Calculated properties

| crystal | symmetry | theory | formation energy [eV per atom] |
|---|---|---|---|
| monoclinic ordered Sn<sub>0.5</sub>Ge<sub>0.5</sub>O | Pc, no. 7 | r²SCAN+rVV10 | -1.34 |